| Formula | System | Functional | Remark | Mean Mo-Mo distance [Å] | Mean Mo-N distance [Å] | Mean Mo-Si distance [Å] | Mean N-Si distance [Å] | Mean Si-Si distance [Å] |
|---|---|---|---|---|---|---|---|---|
| amorphous Mo36Si18N46 (a-Mo36Si18N46) | without spin, neighbours within 0.45 Å of the summed covalent radii | r2SCAN | a learned potential made the glass | 2.93 | 2.16 | 2.80 | 1.76 | 2.61 |